| Formula | Case | Theory | Remark | Result |
|---|---|---|---|---|
| H$_{3}$PO$_{4}$ attack on a Zn(OH)(H$_{2}$O)$_{2}$-TeH cluster representing ZnTe with Zn–Te bond rupture in aqueous medium | explicit solvation by 3 further H2O, 1 mol dm⁻³ etchant, mechanism in which the metal first coordinates the new ligand | r2SCAN-D4/SMD//B3LYP-D4 | this method missed its lab check; the metal has fewer neighbors than in many solids, so may react far more easily than its film; the metal may hold too few waters; ωB97M-V's barriers on metals are below measured ones | Gibbs energy barrier at 25 °C (largest rise from the reactants or any minimum reached first) 46.0 kJ/mol; log10 of the Eyring rate per bond in s⁻¹ (25 °C, 1 mol/L of etchant) 4.7 |
| wet-etch step in which HBr in water breaks the Al-N bond of the AlN cluster model AlCl₂(H₂O)-NH₂ | 3 further explicit waters, etchant at 1 mol/L, its parts already together, a path on which the metal first binds the new group | ωB97M-V/SMD//B3LYP-D4 | this method missed its lab check; the metal has fewer neighbors than in many solids, so may react far more easily than its film; the metal may hold too few waters; ωB97M-V's barriers on metals are below measured ones | Gibbs energy barrier at 25 °C (largest rise from the reactants or any minimum reached first) 93.0 kJ/mol; log10 of the Eyring rate per bond in s⁻¹ (25 °C, 1 mol/L of preassociated etchant) -3.5 |
| aqueous Si-Si hydrolysis in SiGe modeled as the Si(OH)$_{3}$-Si(GeH$_{3}$)$_{3}$ cluster | pure water, 3 explicit water molecules added, associative alternative to the lowest pathway identified | LC-ωPBE-D3(BJ)/SMD//B3LYP-D4 | this method missed its lab check | Gibbs energy barrier at 25 °C (largest rise from the reactants or any minimum reached first) 98.9 kJ/mol |
| wet-chemical Si-H bond oxidation by aqueous H$_{2}$O$_{2}$ in a Si(SiH$_{3}$)$_{3}$-H cluster representing silicon | 4 extra explicit H2O, [etchant] = 1 M, multistep oxidation pathway | PBE0-D3(BJ)/SMD//B3LYP-D4 | this method missed its lab check | Gibbs energy barrier at 25 °C (largest rise from the reactants or any minimum reached first) 131.2 kJ/mol; log10 of the Eyring rate per bond in s⁻¹ (25 °C, 1 mol/L of etchant) -10.2 |
| aqueous cleavage of the Si-O bond of Si(OH)3-OSO2OH (a cluster model of SiO2 in sulfuric acid) by HO2⁻ (keeping its O-O bond) | 3 added explicit waters, c(etchant) = 1 mol/L, along the associative path | ωB97M-V/C-PCM//B3LYP-D4 | this method missed its lab check | Gibbs energy barrier at 25 °C (largest rise from the reactants or any minimum reached first) 58.1 kJ/mol; log10 of the Eyring rate per bond in s⁻¹ (25 °C, 1 mol/L of etchant) 2.6 |
| the aqueous cleavage of the Si-O bond of SiF-O at a corner of the prism Si6O9, on the edge between its two triangles, whose other corners bear H (a cluster model of SiO2) by HF | 3 further explicit waters, etchant at 1 mol/L, associative path | PBE0-D3(BJ)/SMD//B3LYP-D4 | this method missed its lab check | Gibbs energy barrier at 25 °C (largest rise from the reactants or any minimum reached first) 56.0 kJ/mol; log10 of the Eyring rate per bond in s⁻¹ (25 °C, 1 mol/L of etchant) 3.0 |
| Ge-Ge bond cleavage in GeH$_{2}$(GeH$_{3}$)-GeH$_{3}$ (a cluster model of germanium) by HF$_{2}$⁻ in aqueous solution | explicit solvation by 4 extra waters, 1 molar etchant, direct channel, not via an adduct | ωB97M-V/SMD//B3LYP-D4 | this method missed its lab check; rough, as its top isn't a saddle; ωB97M-V's barriers for Ge and SiGe are far above those from measured etch rates | Gibbs energy barrier at 25 °C (largest rise from the reactants or any minimum reached first) 143.0 kJ/mol; log10 of the Eyring rate per bond in s⁻¹ (25 °C, 1 mol/L of etchant) -12.3; log10 of the second-order Eyring rate constant per bond in L mol⁻¹ s⁻¹ (25 °C, dilute limit) -12.3 |
| the aqueous cleavage of the Si-O bond of SiH2(GeH3)-OH (a cluster model of SiGe) by H3PO4 | 3 further explicit waters, etchant at 1 mol/L, direct path with no adduct | r2SCAN-D4/SMD//B3LYP-D4 | this method missed its lab check | Gibbs energy barrier at 25 °C (largest rise from the reactants or any minimum reached first) 60.5 kJ/mol; log10 of the Eyring rate per bond in s⁻¹ (25 °C, 1 mol/L of etchant) 2.2 |
| acid attack by aqueous H$_{3}$O⁺ on the silicon nitride model cluster Si(NH$_{2}$)$_{3}$-NH$_{2}$ with hydrolysis of its Si–N bond | cluster-continuum, 1 added explicit waters, etchant at 1 M, addition–elimination via an adduct | LC-ωPBE-D3(BJ)/SMD//B3LYP-D4 | this method missed its lab check; with so few waters the barrier may be far off; ωB97M-V's Si-N barriers are far below those from measured etch rates | Gibbs energy barrier at 25 °C (largest rise from the reactants or any minimum reached first) 38.4 kJ/mol; log10 of the Eyring rate per bond in s⁻¹ (25 °C, 1 mol/L of etchant) 6.1 |
| the aqueous cleavage of the Zn-Se bond of Zn(OH)(H2O)2-SeH (a cluster model of ZnSe) by OH⁻ | 3 further explicit waters, etchant at 1 mol/L, hydrolysis | ωB97M-V/C-PCM//B3LYP-D4 | this method missed its lab check; the metal has fewer neighbors than in many solids, so may react far more easily than its film; the metal may hold too few waters; ωB97M-V's barriers on metals are below measured ones | Gibbs energy barrier at 25 °C (largest rise from the reactants or any minimum reached first) 41.1 kJ/mol; log10 of the Eyring rate per bond in s⁻¹ (25 °C, 1 mol/L of etchant) 5.6 |
| aqueous Si-Si bond oxidation by H$_{2}$O$_{2}$ with added NH$_{3}$ in the SiF$_{3}$-SiH$_{3}$ cluster used to model silicon | 3 extra waters included explicitly, relative to the preassociated etchant at 1 M, multistep oxidation path | DLPNO-CCSD(T)/CBS//B3LYP-D4 plus ωB97M-V/SMD solvation | this method missed its lab check; a deeper minimum may come first, from which it would be higher | Gibbs energy barrier at 25 °C (largest rise from the reactants or any minimum reached first) 40.9 kJ/mol; log10 of the Eyring rate per bond in s⁻¹ (25 °C, 1 mol/L of preassociated etchant) 5.6 |
| attack of HF in water that breaks the Si-Si bond of Si(OH)$_{3}$-Si(GeH$_{3}$)$_{3}$ (a model cluster for SiGe) | 3 additional explicit H₂O, etchant at 1 mol L⁻¹, alternative pathway (associative) rather than the lowest found | ωB97M-V/C-PCM//B3LYP-D4 | this method missed its lab check | Gibbs energy barrier at 25 °C (largest rise from the reactants or any minimum reached first) 77.2 kJ/mol |
| H$_{3}$PO$_{4}$ attack on a Si(OH)$_{3}$-OSi(OH)$_{3}$ cluster representing SiO$_{2}$ with Si–O bond rupture in aqueous medium | 6 added explicit waters, c(etchant) = 1 mol/L, along the associative path | LC-ωPBE-D3(BJ)/SMD//B3LYP-D4 | this method missed its lab check | Gibbs energy barrier at 25 °C (largest rise from the reactants or any minimum reached first) 64.7 kJ/mol; log10 of the Eyring rate per bond in s⁻¹ (25 °C, 1 mol/L of etchant) 1.5 |
| water-induced rupture of the Ge–Ge bond in the model germanium cluster GeH(GeH$_{3}$)$_{2}$-GeH$_{3}$ with the aid of H$_{3}$PO$_{4}$ in aqueous medium | explicit solvation by 3 extra waters, 1 molar etchant, direct channel, not via an adduct | PBE0-D3(BJ)/SMD//B3LYP-D4 | this method missed its lab check; rough, as its top isn't a saddle; ωB97M-V's barriers for Ge and SiGe are far above those from measured etch rates | Gibbs energy barrier at 25 °C (largest rise from the reactants or any minimum reached first) 187.4 kJ/mol; log10 of the Eyring rate per bond in s⁻¹ (25 °C, 1 mol/L of etchant) -20.0 |
| acid attack by aqueous H$_{3}$O⁺ on the silicon nitride model cluster Si(NHSiH$_{3}$)$_{2}$(NH$_{2}$)-NHSiH$_{3}$ with hydrolysis of its Si–N bond | 3 additional explicit H₂O, etchant at 1 mol L⁻¹, alternative pathway (associative) rather than the lowest found | LC-ωPBE-D3(BJ)/SMD//B3LYP-D4 | this method missed its lab check; rough, as a constrained structure stands in for a saddle; ωB97M-V's Si-N barriers are far below those from measured etch rates | Gibbs energy barrier at 25 °C (largest rise from the reactants or any minimum reached first) 30.6 kJ/mol |
| Al–O bond cleavage in the aluminum silicate cluster model Al(OH)$_{2}$(H$_{2}$O)–OSi(OH)$_{3}$ by aqueous H$_{2}$O$_{2}$ with the reagent's O–O bond left intact | explicit solvation by 3 further H2O, 1 mol dm⁻³ etchant, mechanism in which the metal first coordinates the new ligand | LC-ωPBE-D3(BJ)/SMD//B3LYP-D4 | this method missed its lab check; the metal has fewer neighbors than in many solids, so may react far more easily than its film; the metal may hold too few waters; ωB97M-V's barriers on metals are below measured ones; forms with a further bridge, which can be much lower, were left out | Gibbs energy barrier at 25 °C (largest rise from the reactants or any minimum reached first) 52.7 kJ/mol; log10 of the Eyring rate per bond in s⁻¹ (25 °C, 1 mol/L of etchant) 3.6 |